Simulation summary

At the rev-vdW-DF2 level, bare Mo(110) with adsorbed AlMe2Cl (coverage 0.89 per nm², reacted: split into AlC2H6 (on Mo) and Cl (on Mo), 1 Al-Cl bond opened) (remark: the same calculation in r2SCAN+rVV10 missed its lab check; counts from the monomer, though the vapour can be largely dimers; other products may be lower) shows a reactive adsorption energy relative to the gas-phase molecule (negative = exothermic) of -2.49 eV. At the PBE0-D3(BJ)//ωB97X-D3(BJ) level, the gas-phase dissociative ionization e⁻ + Zn(dmae)2 → Zn(dmae)⁺ + dmae + 2 e⁻ (dmae: 2-dimethylaminoethoxo) (remark: not checked against measurements) shows a thermodynamic threshold energy at 0 K of 10.56 eV. According to transition-state theory on optB88-vdW//r2SCAN+rVV10, the reaction O-H* + Si3H8 → O-SiH2(SiH3)* + SiH4 on amorphous SiO2 with 4.1 OH per nm² (1.45 nm² cell, gas at 10 Pa) (remark: r2SCAN+rVV10 missed its lab check on sticking probabilities; one patch of a glass that a learned potential made; the slab has a lower form; with estimated vibrations) has a decadic logarithm of the rate coefficient in s⁻¹ for reaction out of the adsorbed state at 250 °C of -5.9. At the ωB97M-V/SMD//B3LYP-D4 level, the aqueous cleavage of the Si-C bond of Si(OH)3-CH2SiH3 (a cluster model of SiC or SiCO) by acid hydrolysis with H3O⁺ (3 further explicit waters, etchant at 1 mol/L, dissociative path) (remark: this method missed its lab check; in ωB97M-V/SMD it lies below a neighboring minimum, so is no barrier from that side; probably too high, as the hydronium must stay beside the bond) shows a Gibbs free energy of TS3 (H transfer) relative to the separated reactants at 25 °C of 134.0 kJ/mol. At the r2SCAN ΔSCF level, a metal with a share of the trapped electrons at an O vacancy holding one H (charge -1; with two electrons trapped on metals) in amorphous oxide of In and Ga in the atomic ratio 1:1 (remark: not checked against measurements; a learned potential made the glass; without the cell's charged background, about 0.2 eV higher per unit of positive charge; some sites may ionize in a larger cell; most sites are probably less stable than at charge +1) shows a mean In 3d core-level binding-energy shift over the 4 sites bonded to 4 O (relative to the In mean in the defect-free film) of -0.66 eV and a mean In 3d core-level binding-energy shift over the 4 sites bonded to 5 O (relative to the In mean in the defect-free film) of -0.50 eV. At the binary-encounter-Bethe (BEB) theory on Hartree-Fock orbitals with an ωB97M-V threshold level, gaseous PdCp(allyl) (name: (allyl)(cyclopentadienyl)palladium) (remark: not checked against measurements; Hartree-Fock's electronic state may differ from DFT's) shows a total electron-impact ionization cross section Q_ion(8 eV) of 0.211 Å², a total electron-impact ionization cross section Q_ion(10 eV) of 1.22 Å², a total electron-impact ionization cross section Q_ion(12 eV) of 2.26 Å², a total electron-impact ionization cross section Q_ion(15 eV) of 4.50 Å², a total electron-impact ionization cross section Q_ion(20 eV) of 9.17 Å² and a total electron-impact ionization cross section Q_ion(30 eV) of 16.3 Å². According to ωB97X-D3(BJ), the GaHF₂···BH₂F product complex formed by gas-phase ligand exchange between GaF₃ and BH₃ (singlet) has an interatomic distance R(Ga-F) for the bond cleaved during the reaction of 1.94 angstrom, a Ga-F MBO (bond broken on reaction) of 0.50, an interatomic distance R(B-H) for the bond cleaved during the reaction of 3.66 angstrom, a B-H MBO (bond broken on reaction) of 0.00, a r(Ga–H) for the bond made in the reaction of 1.53 angstrom and a gallium-hydrogen bond order from Mayer analysis for the bond that the reaction forms of 0.97. According to LDA, lutetium and tantalum co-doped ZrO₂, antipolar orthorhombic phase (Pbca), at 12.5% and 12.5% of cation sites, respectively (stress-free, one quasi-random Zr24Lu4Ta4O64 cell) (remark: not checked against measurements) has an energy difference from the polar Pca2_1 phase, E − E(Pca2_1) of -14.2 meV per formula unit.